Simulation summary

TaReO6 [C2], (110) surface
functional: r²SCAN+rVV10
remark: may be polar
surface formation energy: 1.0 J/m^2

(110) MgPd<sub>2</sub>Tl surface [#225]
functional: r²SCAN+rVV10
WF: 4.3 eV

PrPt<sub>3</sub> [#221]
functional: r²SCAN
atomic volume: 18 Å3/atom

(112) La<sub>2</sub>NiCuGa<sub>6</sub> surface [#99]
functional: RPBE
H adsorption energy (RPBE): -0.28 eV

Na<sub>4</sub>ZnO<sub>3</sub> [#12]
functional: r²SCAN
computed electronic band gap: 2.0 eV

Ca<sub>3</sub>Cu<sub>2</sub>Si<sub>2</sub> [#44]
functional: r²SCAN
magnetization M: 0.0 μB per atom

LaZrSi [#139]
functional: r²SCAN+rVV10
maximum atomic magnetic moment μ<sub>max</sub>: 0.46 μ_B
volume magnetization μ<sub>0M</sub>: 0.23 T
abs(P(E<sub>F</sub>)): 5 %
E(lowest non-FM order) − E(FM): 11 meV per magnetic atom

Ag electrode on GaP(110) with a spacer of ZnSe 3 planes thick
functional: PBEsol
log₁₀ D(E<sub>midgap</sub>): 13.10 per eV and cm²
separation work: 1.06 J/m^2

Cs<sub>2</sub>TlYF<sub>6</sub> [#225]
functional: r²SCAN
E<sub>form</sub>: -3.3 eV atom⁻¹

Rb<sub>4</sub>HfO<sub>4</sub> [#2]
functional: r²SCAN
atomic volume: 23 Å3/atom

Li<sub>4</sub>Re<sub>4</sub>O<sub>8</sub>BrF<sub>15</sub> [#6]
functional: r²SCAN+rVV10
mass per unit volume: 4.94 g/cm^3
energy relative to the most stable decomposition products: 32 meV/atom
crystal binding energy relative to isolated atoms: 4.67 eV atom⁻¹

GeNCl [#129]
functional: r²SCAN+D4
mass per unit volume: 3.63 g/cm^3
energy relative to the most stable decomposition products: 212 meV/atom

TiN: the TiN(001) surface with 1 Cl, 1 O and 1 Ti added, structure 3016f4
functional: our DFT code (PBEsol)
relative energy (starting structure = 0): 0.47 eV

PbHfF8 [I-4m2]
functional: r²SCAN+rVV10
magnetization M: 0.0 μB per atom

Np2NiC2 [I4/mmm]
functional: r²SCAN
magnetization M: 1.2 μB per atom

GaP with 10% AlP, doped with 10^19 cm⁻³ Be, grown at 1000 °C with anion share 0.4
functional: our DFT code (r²SCAN)
log₁₀(p/cm⁻³): 19.00
acceptor ionisation energy: 0.0435 eV
log₁₀ of the concentration of compensating charges in cm⁻³: 12.89
supersaturation Δμ: -0.601 eV

(10-11) tungsten tetraboride surface [#194]
functional: r²SCAN
surface formation energy: 3.0 J/m^2

BaYS<sub>2</sub> [#194]
functional: r²SCAN
magnetization M: 0.0 μB per atom

InP with 5×10¹³ cm⁻³ Be at +0.6% strain
functional: VASP (r²SCAN)
dopant ionisation energy: 34.0 meV
root-mean-square radius: 2.92 nm
impurity freeze-out temperature: 47.4 K

TlBi2CuS4 [Cmc21]
functional: r²SCAN
computed minimum direct band gap: 0.75 eV

(001) NaIr<sub>2</sub>P<sub>2</sub> surface [#139]
functional: r²SCAN
surface formation energy: 0.3 J/m^2

Si with 41% Ge, doped with 10^20 cm⁻³ Ga, grown at 400 °C
functional: VASP (PBEsol)
log₁₀(p/cm⁻³): 20.00
supersaturation Δμ: 0.0943 eV

YCuSe<sub>2</sub> [#156], neutral vacant selenium site
functional: r²SCAN
change in total cell magnetization due to one vacancy: 0.00 μ_B

TiC/HfO<sub>2</sub>/SiO<sub>2</sub> heterostructure (t_HfO<sub>2</sub> = 1.8 nm, t_SiO<sub>2</sub> = 0.7 nm) containing 3 O-plane N, 4 contact-plane Al and 2 second-plane B
functional: drift-diffusion with the PBEsol/HSE06 barrier
threshold voltage: 0.210 V

InGeSbO<sub>6</sub> [#149]
functional: r²SCAN+rVV10
atomic volume: 11 Å3/atom

thulium orthotantalate [#13]
functional: r²SCAN
mass per unit volume: 9.68 g/cm^3
energy relative to the most stable decomposition products: -71 meV/atom

V<sub>2</sub>Au<sub>6</sub>AlC [#10]
functional: r²SCAN
magnetization M: 0.0 μB per atom

InP grown in a hydrogen ambient (10^0 bar, 1000 °C, anion share 0.7) with Mg at a doping level of 10^18.4 cm⁻³
functional: our DFT code (r²SCAN)
log₁₀(p/cm⁻³): 18.31
supersaturation Δμ: -0.624 eV

4H-SiC, doped with 10^20.7 cm⁻³ Al, grown at 2000 °C with anion share 0.5 and 10^−1 bar of hydrogen, annealed at 1200 °C
functional: VASP (PBEsol with hybrid band edges)
remark: hydrogen from H2 or its compound with the anion, whichever gives it the lower chemical potential; in holes, at the solubility limit
log10 doping limit (cm⁻³): 17.29

(103) ordered Cd<sub>0.5</sub>Zn<sub>0.5</sub>Se surface [#115]
functional: r²SCAN+rVV10
surface formation energy: 0.3 J/m^2

(11-20) CoCuGa<sub>3</sub> surface [#164]
functional: PBE
ΔE<sub>ads</sub> of H* (GGA-PBE): -0.33 eV

(010) BaTh₄Pt₅ surface [Cmcm, no. 63]
functional: r²SCAN+rVV10
surface formation energy: 0.4 J/m^2